LDA gives full-Heusler Ba2AuSb a V/N of 32.4 Å3/atom.